Computed values

CGe2Si2Sn (Cm, No. 8)
functional: r²SCAN
density: 4.825 g/cm³
mean distance to the nearest neighbour: 2.175 Å
lattice constant a: 12.68 Å
lattice constant b: 3.685 Å
lattice constant c: 5.391 Å
β of the conventional cell: 114.9 °

Ag4In (R-3m, No. 166)
functional: r²SCAN
lattice constant a: 3.014 Å
lattice constant c: 35.47 Å
density: 9.756 g/cm³
mean distance to the nearest neighbour: 2.903 Å
shortest distance between two atoms: 2.876 Å